r2SCAN+SOC predicts that ScAuTe2 in R-3m (remark: doubtful: it includes the strain energy of another functional's geometry) has an energy of formation of -0.7 eV per atom.
DFT (PBEsol) predicts that In4BNP4 in R3m has an energy of formation of 0.1 eV per atom.
DFT (PBEsol) gives Mg4La4Al3CdIn4 in P-43m an energy of formation of -0.3 eV per atom.
DFT (LDA) gives LaTiZr6 in P-6m2 (remark: doubtful: it includes the strain energy of another functional's geometry) an energy of formation of 0.2 eV per atom.